the P6₃mc phase of AlN with 1.39% of its aluminum atoms replaced by tin (6.7×10²⁰ cm⁻³) (periodic array of neutral dopants, at the undoped r2SCAN lattice, no spin-orbit coupling) was studied in LAK on r²SCAN geometries (remark: not checked against measurements), where its calculated mean energy of the in-gap dopant band (majority spin, VBM = 0) equals 3.83 eV, its calculated onset of the in-gap majority-spin impurity band (VBM set to zero) equals 3.75 eV, its calculated upper limit of the majority-spin band of impurity gap states above the valence-band maximum (VBM) equals 3.85 eV, its fractional occupancy f of the majority-spin impurity band within the gap equals 100 %, its Sn-projected weight of the in-gap impurity band (majority spin) equals 32 % and its weight of the majority-spin in-gap impurity band on the neighbors of Sn equals 53 %.
Within ωB97M-V/SMD//B3LYP-D4, the SiF₃-N(SiH₃)₂ cluster (model of silicon nitride) at the second transition state of aqueous Si-N cleavage by F⁻ (4 further explicit waters, etchant at 1 mol/L, associative path; at this point: Si-O forms) is found to have a bond order (Wiberg) of the Si–N linkage to the departing fragment of 0.70, an IAO charge on the central Si atom of 1.98 e, an IAO partial charge of the leaving nitrogen atom of -1.32 e and a Wiberg index for the partially formed Si-O bond of 0.08.
The reaction O-Sn(tBu)(NMe2)2* + H2O → O-Sn(tBu)(NMe2)(OH)* + HNMe2 (co-reactant's ligand exchange; following O-H* + Sn(tBu)(NMe2)3 → O-Sn(tBu)(NMe2)2* + HNMe2; the grafted Sn is bonded to one O of the surface) on α-cristobalite SiO2(101) with 4.9 single silanols per nm² (1.63 nm² cell) was studied in rev-vdW-DF2//r²SCAN+rVV10 (remark: not checked against measurements), where its adsorption energy E_ads of the reactant (negative = exothermic) equals -0.67 eV, its final-state energy with the by-product desorbed, referenced to the isolated reactants equals -0.01 eV, its energy of reaction ΔEr at the most favourable site studied (reactants and products both separated) equals -0.27 eV, its E(adsorbed products before desorption) − E(separated reactants) equals -0.63 eV and its energy cost of releasing the product molecule from the surface into the gas phase equals 0.61 eV.
Within HSE06 on r²SCAN+rVV10 geometries, Ti-doped polar orthorhombic Hf₀.₅Zr₀.₅O₂ (Pca2₁) with Ti on 12.5% of cation sites ((111) film at -2% biaxial strain, one quasi-random Hf14Zr14Ti4O64 cell, uniform polarization reversal with oxygen crossing the cation planes, through Pbcm) is found to have a calculated bandgap energy (at the transition state) of 4.72 eV.
Within r²SCAN molecular dynamics, the recoil ejection of Cu from the surface of clean Cu(111) surface after addition of 4.6 F/nm² (kick along the outward normal to the Cu atom, which has 9 Cu-Cu and 1 Cu-F bonds to the surface and lies 1.45 Å below the highest atom, 0.66 nm² cell at 0 K, one trajectory after a recoil of 5.57 eV) (remark: may be off, as the trajectory didn't conserve energy well) is found to have an upward displacement of the Cu atom at 14.14 fs of 0.57 angstrom, an upward displacement of the Cu atom at 26.02 fs of 1.01 angstrom, an upward displacement of the Cu atom at 41.41 fs of 1.54 angstrom, an upward displacement of the Cu atom at 58.52 fs of 2.06 angstrom, an upward displacement of the Cu atom at 77.91 fs of 2.57 angstrom and an upward displacement of the Cu atom at 100.79 fs of 3.05 angstrom.
Chlorine hopping between interstitial positions in tungsten disilicide (WSi₂) [I4/mmm, #139] (in the fastest direction, within the (001) plane) was studied in RPBE + harmonic transition-state theory on rescaled r²SCAN geometries and vibrations (remark: not checked against measurements; most of the impurity would be trapped at vacancies, so a measured diffusivity would be lower), where its log10 diffusivity (m²/s, T = 100 °C) equals -28.1, its log10 diffusivity (m²/s, T = 400 °C) equals -18.4, its log10 diffusivity (m²/s, T = 800 °C) equals -13.9, its activation energy for diffusion from the Arrhenius slope at 400 °C equals 1.61 eV and its log10 of the diffusion pre-exponential factor D0 (m²/s) at 400 °C equals -6.3.
Within rev-vdW-DF2, the reaction SiI3* → SiI2* + I* on Mo/Si-terminated tetragonal MoSi2(110) (remark: this method missed its lab check) is found to have a barrier height from the adsorbed reactant to the transition state of 0.27 eV.
Within r²SCAN ΔSCF, N on O's site next to Zr on Ga's site in beta-Ga2O3 [C2/m] (charge 0, on the O site with 4 Ga at 1.87 to 2.07 Å and the Ga site with 6 O at 1.94 to 2.07 Å, atom: N with 3 Ga at 1.86 to 2.00 Å and 1 Zr at 2.11 Å, part of the defect) (remark: such values missed their lab check) is found to have a N 1s XPS chemical shift vs. N on the O site (q = -1) of 0.39 eV, an initial-state component of the N 1s XPS chemical shift, referenced to nitrogen substituting for oxygen in the -1 charge state of 0.40 eV and a final-state screening term in ΔEB(N 1s) relative to N_O(q = -1) of -0.01 eV.
The recoil ejection of Br from the surface of HBr-modified monoclinic HfO₂(-111) (0.8 HBr/nm², starting from the bare surface) (kick along the outward normal to the Br atom, which has 3 Br-Hf bonds to the surface and is outermost, 1.31 nm² cell at 0 K) was studied in r²SCAN molecular dynamics (remark: not checked against measurements; it probably comes clear as an ion, and the cost of making it neutral is counted), where its minimum recoil kinetic energy needed to escape the surface equals 5.49 eV and its ratio of threshold recoil energy to frozen-atom removal energy equals 1.09.
Within DD-r²SCAN, a manganese dopant on an aluminum site (Mn_Al) in rhombohedral lanthanum aluminum oxide [R-3c, #167] (net spin 3 μB at charge +1 and 4 μB at charge 0) (remark: such values missed their lab check) is found to have a photoluminescence linewidth at 0 K for recombination of a valence-band hole with the defect in charge state 0 of 0.59 eV.
a hexagonal wurtzite Al₀.₆₇Sc₀.₃₃N(0001) slab between the Ti-terminated (111) surfaces of two TiN electrodes shorted together (8 cation planes thick, ordered alloy with zigzag chains of the rarer cation, rock-salt TiN strained to fit the film, single domain, with Ga in place of all the outermost cations at its top interface, polarized toward the top interface, at the interface that the polarization points away from) was studied in r²SCAN+rVV10 (remark: not checked against measurements; the electrode is strained by up to 5.6%; an interface reacted), where its areal number density of film N to electrode Ti contacts equals 25.3 per nm², its d_min(N_film–Ti_electrode) equals 2.25 angstrom, its average N–Ti contact length (N in the film, Ti in the electrode) equals 2.31 angstrom, its areal number density of film Al to electrode Ti contacts equals 14.5 per nm², its d_min(Al_film–Ti_electrode) equals 2.62 angstrom and its average Al–Ti contact length (Al in the film, Ti in the electrode) equals 2.86 angstrom.
AlH3(N(CH3)3) adsorbed on Rh(111) precovered with 2.5 Me-amd per nm² (1.57 nm² cell, Me-amd: N,N'-dimethylacetamidinate) was studied in RPBE//rev-vdW-DF2 (remark: the same calculation in rev-vdW-DF2 missed its lab check on clean surfaces; it may split as it lands; the clean surface's cell may differ in width), where its adsorption energy relative to that on the clean surface (positive = destabilized) equals 1.84 eV.
A carbon dopant on an oxygen site (C_O) in wurtzite zinc(II) oxide [P6₃mc, #186] (charge +4, C relaxed off the site, like an interstitial beside a vacancy, no free-carrier scattering, 1e20 defects/cm³, averaged over directions) was studied in HSE06 (partly with r²SCAN force constants) + T-matrix and Boltzmann transport (remark: the same calculation in r2SCAN missed its lab check on dopants that give free carriers; the defect's scattering is probably a little low; from a small supercell, whose images affect the defect strongly; rough, as an atom is too loosely held to be harmonic; the force constants are rough), where its phonon thermal conductivity at 300 K with defect-induced force-constant changes but no mass difference equals 16.4 W/m-K.
An O atom (bonded to 2 In and 2 Zn; 3.70 Å from the defect) at interstitial H (charge +1; as a hydroxyl; nearest metals Ga at 2.4 Å, Zn at 2.6 Å, In at 2.7 Å, Ga at 3.2 Å and Zn at 3.3 Å) in amorphous InGaZnO4 of low density (4.75 g/cm³) was studied in DFT (r2SCAN) (remark: not checked against measurements; a learned potential made the glass; includes a lasting rearrangement of the glass; without the cell's charged background, about 0.2 eV higher per unit of positive charge; with the core hole its sign may differ), where its O 1s XPS binding energy shift (initial-state approximation) referenced to the mean of all O sites in the defect-free film equals 0.28 eV and its initial-state ΔBE(O 1s) vs. the same atom without the defect equals -0.01 eV.
A platinum dopant on a gallium site (Pt_Ga) in luzonite Ga₀.₇₅Al₀.₂₅As [P-43m, #215] (an ordered alloy) was studied in DFT (r2SCAN) (remark: the spin is unsure), where its number of unpaired electrons (q = +2) equals 1, its number of unpaired electrons (q = -2) equals 1 and its μ_Pt in the PAW sphere at defect charge state q = +2 equals 0.23 μB.
P on Si's site next to interstitial H in ZrSiO4 [I41/amd] (charge 0) was studied in DFT (r2SCAN), where its O Bader charge (mean of 3 atoms, 1.7 Å from defect centre) equals -1.43 e, its O Bader charge (one atom, 2.4 Å from the defect center) equals -1.43 e, its O Bader charge (one atom, 2.6 Å from the defect center) equals -1.47 e, its Si Bader charge (one atom, 2.7 Å from the defect center) equals 3.18 e, its Zr Bader charge (one atom, 2.8 Å from the defect center) equals 2.74 e and its O Bader charge (mean of 2 atoms, 2.8 Å from defect centre) equals -1.48 e.
Within HSE06+D3(BJ)//r²SCAN+rVV10, a lone Fe adatom on an octahedrally coordinated (1T) PtSe₂ monolayer (remark: the same calculation in r2SCAN+rVV10 missed its lab check on metal adatoms; the program warned about an electronic state; may depend on the cell and k-mesh) is found to have an adatom adsorption energy, E_ads = E(slab+atom) − E(slab) − E(atom) of -1.580 eV.
the gas-phase dissociative electron attachment e⁻ + Te(OH)(OtBu) → Te(OtBu) + OH⁻ was studied in PBE0-D3(BJ)//ωB97X-D3(BJ) (remark: not checked against measurements), where its thermochemical onset at 0 K equals 1.19 eV.
Within HSE06 on r²SCAN geometries, an O atom (bonded to 1 Ga and 3 Zn; 2.78 Å from the defect) at an O vacancy with one H 3.8 Å away (charge -1; as H on metal; the missing O was bonded to 2 Ga and 1 Zn; the metals nearest to the vacant site are Zn at 1.7 Å, Ga at 1.8 Å, Zn at 2.1 Å, Zn at 2.4 Å and Zn at 2.8 Å) in non-crystalline Ga-Zn oxide of metal composition Ga:Zn = 1:2 (remark: such values missed their lab check; a learned potential made the glass; metals trap two of the electrons, and in HSE06 such forms are almost never as stable as charge +1) is found to have a C_Q(¹⁷O) of -1.84 MHz.
Within LAK on r²SCAN geometries, an O atom (bonded to 2 In and 1 Ga; 1.95 Å from the defect) at interstitial H (charge -1; as a hydroxyl; nearest metals Ga at 2.4 Å, In at 2.8 Å, In at 3.0 Å, In at 3.2 Å and Ga at 3.2 Å) in amorphous 3:2:1 indium-gallium-zinc oxide (remark: such values missed their lab check; a learned potential made the glass; it may ionize in a larger cell; metals trap two of the electrons, and in HSE06 such forms are almost never as stable as charge +1; includes a lasting rearrangement of the glass) is found to have a C_Q(¹⁷O) of 3.50 MHz.
Within RPBE, C diffusion along the coincidence interface of Ir(111) with TiN(001) (matched at 16:11 surface cells, rotated by 4.3°, TiN strained by 3.6% and 0.3%) (remark: the same calculation in r2SCAN missed its lab check; an idealized interface) is found to have an energy penalty for substitutional occupancy by C relative to its most stable state there of 1.76 eV and an energy of the C interstitial relative to the lowest-energy C configuration there of 0.00 eV.
The removal of one surface atom as TiO2(g) on C54-TiSi₂(001), restructured from the clean surface, after adsorbing 23.0 O per nm² (1.57 nm² cell) was studied in r²SCAN+rVV10 (remark: not checked against measurements; a rebuilt layer, which a real surface needn't reach; an upper bound), where its minimum removal energy over the sites sampled, any ligands coming from the surface equals 10.13 eV.
Within non-spin-polarized r²SCAN+rVV10//rev-vdW-DF2 in VASP, the reaction Al(Me-amd)(CH3)* → Al(CH3)* + Me-amd* on NiAl(100) (Me-amd: N,N'-dimethylacetamidinate) (remark: the same calculation in rev-vdW-DF2 missed its lab check; these minima needn't be the lowest) is found to have a forward energy barrier measured from the nearest reactant-side minimum along the reaction path of 0.020 eV and a reverse Ea from the product-side minimum next to the TS of 1.076 eV.
Within rev-vdW-DF2, H₂_ads → 2 H_ads on Mo(110) (preadsorbed acac, 1.7 nm⁻²) (1.75 nm² cell, acac: acetylacetonate) (remark: this method missed its lab check on clean surfaces' barriers; the search may have missed a lower arrangement of the layer; the clean surface's cell may differ in width) is found to have a TS energy shift, covered minus clean surface, gas-referenced of 0.03 eV.